First-principles data

Sn3Ti2SSe9 (space group P3m1) by GW (G0W0@HSE06) -> calculated E$_{gap}$ 0.8 eV
Cu7Cd (space group Fm-3m), at 5 GPa by PET-MAD-S 1.6 (machine-learned potential) -> atomic volume 12 Å³ per atom
CoFe$_{2}$Ni$_{4}$Pt (space group P4/mmm) by HSE06 hybrid DFT -> electronic density of states near the Fermi level (within about 0.2 eV) 0.232 states/eV per atom, spin polarization near E$_{F}$ -33.84 %, largest atomic spin magnetic moment 3.530 μB
Sr2HfTiSe6 (space group P4mm), at 1 GPa by r2SCAN meta-GGA -> calculated E$_{gap}$ 0.0 eV
NaAlSe2 (space group P-3m1) by r2SCAN meta-GGA -> electron effective mass m* 0.41 m0
H3PS4 (space group Cm) by GLLB-SC -> electron effective mass m* 1.50 m0
Ag$_{3}$V (space group I4/mmm) by r2SCAN meta-GGA (remark: not the ground state) -> atomic volume 17 Å³ per atom
InSc3N4 (space group R3m) by HSE06 hybrid DFT -> calculated E$_{gap}$ 2.8 eV
Fe$_{7}$Ni$_{2}$ (space group P-3m1) by SevenNet-l3i5 (machine-learned potential) (remark: without LO-TO splitting) -> ω$_{max}$(Γ) 246 cm-1
gamma-Ge$_{2}$N$_{4}$Si, (001) plane strained biaxially by -2.25% by PET-OMat-S (machine-learned potential) -> atomic volume 9 Å³ per atom
CoNiRuSi$_{6}$ (space group Imm2), P = 3 GPa by r2SCAN meta-GGA -> unit-cell edge length a 3.757 Å, b lattice parameter 5.535 Å, c-axis lattice parameter 11.41 Å, theoretical density 5.419 g cm⁻³, average nearest-neighbor distance 2.307 Å, shortest bond length from Si to its first coordination sphere 2.289 Å
In3Ga2PAs4 (space group Cm) by PET-OMAD-S (machine-learned potential) -> ΔH$_{f}$ -0.2 eV/atom
SrYNaSe3 (space group Cmcm) by r2SCAN meta-GGA -> calculated E$_{gap}$ 2.1 eV
CsSrH3 (space group Pm-3m) by HSE06@PBE -> calculated lowest direct bandgap 3.792 eV
Ag3BiSe4 (space group C2/m) by PET-OMAD-S (machine-learned potential) -> frequency of the lowest Γ-point optical mode (negative values denote imaginary frequencies) 28.76 cm-1
AsHfTi (space group P-62m) by PET-OMAD-S (machine-learned potential) -> bulk modulus 125 GPa